*HN(CH$_3$)$_2$ → *N(CH$_3$)$_2$ + *H over Ru(0001) by harmonic transition-state theory on r2SCAN+rVV10//rev-vdW-DF2 (remark: the same calculation in rev-vdW-DF2 missed its lab check on barriers) => log10 of the rate constant of the forward reaction in s⁻¹ at 200 °C 3.2, log10 of the rate constant of the forward reaction in s⁻¹ at 300 °C 5.0, log10 of the rate constant of the forward reaction in s⁻¹ at 400 °C 6.3, log10 of the site-normalized backward rate constant in s⁻¹ at unit coverages, 300 °C 1.4, common logarithm of the reaction probability per molecule striking the surface from the gas at 300 °C 0.0
reaction Mo(C6H6)2* → Mo(cyclo[CCHCHCHCHCH])(C6H6)* + H* on Mo(110) precovered with 9.1 NH per nm², 1.75 nm² surface supercell by harmonic transition-state theory on RPBE//rev-vdW-DF2 (remark: the layer rearranges into a higher form than its reference, and a lower one may exist; the barrier may be too high, as the path starts above the reactants' lowest state; may be too fast, as any rise to the separated fragments isn't counted; the reactant is unbound in this method, so this means little) => log10 of the rate constant of the forward reaction in s⁻¹ at 200 °C 4.2, log10 of the rate constant of the forward reaction in s⁻¹ at 300 °C 5.7, log10 of the rate constant of the forward reaction in s⁻¹ at 400 °C 6.8
the reaction CHNH* → CH* + NH* on Rh(111) by harmonic transition-state theory on rev-vdW-DF2 (remark: this method missed its lab check on barriers) => log10 of the rate constant of the forward reaction in s⁻¹ at 200 °C 2.8, log10 of the rate constant of the forward reaction in s⁻¹ at 300 °C 4.6, log10 of the rate constant of the forward reaction in s⁻¹ at 400 °C 5.8, log10 of the site-normalized backward rate constant in s⁻¹ at unit coverages, 300 °C -1.2